Simulation summary

A Ga atom (bonded to 4 O; 3.98 Å from the defect) at an O vacancy (charge 0; the missing O was bonded to 2 Ga and 1 Zn; nearest metals Ga at 1.4 Å, Zn at 1.4 Å, Ga at 2.1 Å, Zn at 3.5 Å and Zn at 3.6 Å) in a-InGaZnO4 (cooling rate 3 K/ps) was studied in r2SCAN meta-GGA (remark: such values missed their lab check; a learned potential made the glass), where its C_Q (e²qQ/h) of ⁷¹Ga equals -8.6 MHz and its quadrupolar asymmetry parameter ηQ equals 0.63.